Simulation summary

TlSbSe$_{2}$ in #2 was studied in HSE06, where its calculated E$_{g}$ equals 1.3 eV. Measurements on TlSbSe2 (monoclinic, P21) find a band gap of 0.82 eV (single crystal). Within HSE06, FeO2Tl in I-42d is found to have a calculated E$_{g}$ of 3.2 eV.